DFT results

At the DFT-HSE06 level, the (101) surface of Rb2In3 (space group I4/mmm) (ending in Rb over In, from the bulk band edges) shows an electron affinity of 1.79 eV.
At the r2SCAN+rVV10 with HSE06 band edges level, Si substituting for W (Si<sub>W</sub>) in tungstenite (tungsten disulfide) (space group P6<sub>3</sub>/mmc, No. 194) shows a zero-phonon line for hole capture in charge state -2 of 0.88 eV, a Franck-Condon shift d<sub>FC</sub> for capture of a hole by a center of charge -2 of 0.04 eV, a vertical emission energy for radiative hole capture by the -2 state of 0.84 eV and an emission FWHM at room temperature for hole capture in charge state -2 of 0.11 eV.